Within r2SCAN, Pt2Rh (Immm, No. 71) is found to have a site-projected magnetic moment of Rh of 1.15 μB and a site-projected magnetic moment of Pt of 0.47 μB.